Computed values

We ran r²SCAN+U on NiFe2SiO6 (Cmme) and found that its formation energy is -1.89 eV/atom.
We ran r²SCAN on Si4 Ti3 (Cmcm, #63) and found that its density is 4.15 g/cm³, its energy above competing phases is 105 meV/atom, its cohesive energy is 5.26 eV/atom and its states at Fermi level is 0.48 per eV per atom.